DFT results

rev-vdW-DF2 run on tetragonal MgPt6Al (P4/mmm, #123), neutral Mg on the Pt site (MgPt) (next to 4 Al and 8 Pt), 32 atoms/cell finished: average DOS within approximately ±0.4 eV of the Fermi level = 0.633 states/eV per atom
MVS run on trigonal Hf6NbSn2 (P31m, #157), neutral Hf vacancy (VHf) (11-fold site), 27 atoms/cell finished: average DOS within approximately ±0.4 eV of the Fermi level = 0.632 states/eV per atom
HSE06 run on AlB2-type YB2 (P6/mmm), Re substituting for Y, 1 in 18 finished: average DOS within approximately ±0.4 eV of the Fermi level = 0.218 states/eV per atom
HSE03 run on monoclinic La3SnO3 (C2/m, #12) (remark: doubtful: the average over energy may be far from the value at the Fermi level itself, and can even change the other way) finished: average DOS within approximately ±0.4 eV of the Fermi level = 0.185 states/eV per atom
LDA run on rhombohedral Ge3Si (R-3, #148) finished: average DOS within approximately ±0.4 eV of the Fermi level = 0.190 states/eV per atom
HSE06 run on Sn3Ge7Si6 (Cm) finished: average DOS within approximately ±0.4 eV of the Fermi level = 0.023 states/eV per atom
HLE17 run on trigonal In2CuAu3Sn3 (P3m1, #156) finished: average DOS within approximately ±0.4 eV of the Fermi level = 0.367 states/eV per atom
HSE06 run on ZrGa2-type TiAl2, Ru-on-Al substitution (RuAl) (site 1 of 3), Ru doping level: 12.5% finished: average DOS within approximately ±0.4 eV of the Fermi level = 0.506 states/eV per atom